Computed values

Calculations on Hf4SnC2S (space group P-6m2) with r²SCAN yield a L* value of 75, an a* value of 4, a CIELAB yellow-blue coordinate b* of 4 and a CIELAB chroma C* of 6. Calculations on monoclinic Ir2Zr5 (space group C2/c, monoclinic) with r²SCAN yield a L* value of 78, an a* value of 0.00, a CIELAB yellow-blue coordinate b* of 6 and a CIELAB chroma C* of 6. With r²SCAN, we obtain for orthorhombic BaHf2N3 (space group Immm, orthorhombic) a L* value of 50, an a* value of 5, a CIELAB yellow-blue coordinate b* of -2 and a CIELAB chroma C* of 5. Calculations on triclinic Mo6TaV2 (space group P-1, triclinic) with r²SCAN yield a L* value of 82, an a* value of 0.00, a CIELAB yellow-blue coordinate b* of 2 and a CIELAB chroma C* of 2. With r²SCAN, we obtain for orthorhombic TaV5W6 (space group Immm, orthorhombic) a L* value of 79, an a* value of 0.00, a CIELAB yellow-blue coordinate b* of 1 and a CIELAB chroma C* of 1. With r²SCAN, we obtain for orthorhombic LaMg5Rh2 (space group Immm, orthorhombic) a L* value of 82, an a* value of 2, a CIELAB yellow-blue coordinate b* of 6 and a CIELAB chroma C* of 6. Calculations on tetragonal B4Rh4Tm (space group P4_2/nmc, tetragonal) with r²SCAN yield a L* value of 77, an a* value of 3, a CIELAB yellow-blue coordinate b* of -1 and a CIELAB chroma C* of 3. Calculations on V3RuIr2 (space group P4/mmm) with r²SCAN yield a L* value of 83, an a* value of -1, a CIELAB yellow-blue coordinate b* of 1 and a CIELAB chroma C* of 2. Calculations on tetragonal NbRh2Si (space group P4/mmm, tetragonal) with r²SCAN yield a L* value of 77, an a* value of 3, a CIELAB yellow-blue coordinate b* of 2 and a CIELAB chroma C* of 4. With r²SCAN, we obtain for orthorhombic PtW (space group Amm2, orthorhombic) a L* value of 81, an a* value of 0.00, a CIELAB yellow-blue coordinate b* of 1 and a CIELAB chroma C* of 1. Calculations on tetragonal Ga3Ir4Sc (space group P4/mmm, tetragonal) with r²SCAN yield a L* value of 74, an a* value of 0.00, a CIELAB yellow-blue coordinate b* of -2 and a CIELAB chroma C* of 2. Calculations on orthorhombic AuNd2P3 (space group Pnma, orthorhombic) with r²SCAN yield a L* value of 73, an a* value of -2, a CIELAB yellow-blue coordinate b* of -1 and a CIELAB chroma C* of 2. With r²SCAN, we obtain for hexagonal CuNdSi (space group P6_3/mmc, hexagonal) a L* value of 66, an a* value of 12, a CIELAB yellow-blue coordinate b* of 7 and a CIELAB chroma C* of 13. With r²SCAN, we obtain for rhombohedral Eu3Pd2 (space group R-3, rhombohedral) a L* value of 76, an a* value of 2, a CIELAB yellow-blue coordinate b* of 4 and a CIELAB chroma C* of 4. With r²SCAN, we obtain for monoclinic NSe5Zr4 (space group C2/m, monoclinic) a L* value of 73, an a* value of -4, a CIELAB yellow-blue coordinate b* of 9 and a CIELAB chroma C* of 10. With r²SCAN, we obtain for orthorhombic CuHf4N2 (space group Cmcm, orthorhombic) a L* value of 74, an a* value of 1, a CIELAB yellow-blue coordinate b* of 0.00 and a CIELAB chroma C* of 1. With r²SCAN, we obtain for Mg7Au2Sn (space group I4/mmm) a L* value of 86, an a* value of -4, a CIELAB yellow-blue coordinate b* of -4 and a CIELAB chroma C* of 6. With r²SCAN, we obtain for tetragonal CaGa6Ir (space group P4/mmm, tetragonal) a L* value of 78, an a* value of 2, a CIELAB yellow-blue coordinate b* of 0.00 and a CIELAB chroma C* of 2. Calculations on CrCu4Sn (space group F-43m) with r²SCAN yield a L* value of 87, an a* value of -3, a CIELAB yellow-blue coordinate b* of 7 and a CIELAB chroma C* of 8. Calculations on CaYAu3 (space group Cmcm) with r²SCAN yield a L* value of 78, an a* value of -1, a CIELAB yellow-blue coordinate b* of 10 and a CIELAB chroma C* of 10. Calculations on CuAu-I-type MnPt with r²SCAN yield a L* value of 85, an a* value of -1, a CIELAB yellow-blue coordinate b* of 1 and a CIELAB chroma C* of 2. Calculations on orthorhombic La3Mg4Ni4 (space group Immm, orthorhombic) with r²SCAN yield a L* value of 82, an a* value of 1, a CIELAB yellow-blue coordinate b* of 2 and a CIELAB chroma C* of 2. Calculations on CrFeCo2 (space group P4/mmm) with r²SCAN yield a L* value of 85, an a* value of -2, a CIELAB yellow-blue coordinate b* of -2 and a CIELAB chroma C* of 3. With r²SCAN, we obtain for cubic CCo6Ti2 (space group Fm-3m, cubic) a L* value of 84, an a* value of -1, a CIELAB yellow-blue coordinate b* of -2 and a CIELAB chroma C* of 3. Calculations on Ca2Au3Al4Sn (space group P-4m2) with r²SCAN yield a L* value of 79, an a* value of 1, a CIELAB yellow-blue coordinate b* of 3 and a CIELAB chroma C* of 3. With r²SCAN, we obtain for tetragonal CaPd4Si2 (space group P4_2/mnm, tetragonal) a L* value of 82, an a* value of 3, a CIELAB yellow-blue coordinate b* of 6 and a CIELAB chroma C* of 6. Calculations on tetragonal Rh4ScY3 (space group P4/mmm, tetragonal) with r²SCAN yield a L* value of 72, an a* value of 5, a CIELAB yellow-blue coordinate b* of 16 and a CIELAB chroma C* of 16. Calculations on orthorhombic AuLaZn2 (space group Amm2, orthorhombic) with r²SCAN yield a L* value of 82, an a* value of 1, a CIELAB yellow-blue coordinate b* of 2 and a CIELAB chroma C* of 2. With r²SCAN, we obtain for hexagonal InIrSc (space group P-62m, hexagonal) a L* value of 73, an a* value of 2, a CIELAB yellow-blue coordinate b* of -4 and a CIELAB chroma C* of 4. With r2SCAN+rVV10, we obtain for Ba2RhGa (space group R3m) a L* value of 76, an a* value of -8, a CIELAB yellow-blue coordinate b* of 6 and a CIELAB chroma C* of 10. With r²SCAN, we obtain for cubic AgMgPtZn (space group F-43m, cubic) a L* value of 91, an a* value of -1, a CIELAB yellow-blue coordinate b* of 31 and a CIELAB chroma C* of 31. With r2SCAN+rVV10, we obtain for trigonal Au2Br9Cs3Pd (space group P-3m1, trigonal) a L* value of 45, an a* value of 25, a CIELAB yellow-blue coordinate b* of 4 and a CIELAB chroma C* of 25.